Compound & Space group & Theory & Maximum plasma frequency [eV] & Plasma frequency anisotropy ωp,max/ωp,mid \\
\hline
hexagonal TaMoTe2 & P-6 & r2SCAN+rVV10 & 3.31 & 4.0 \\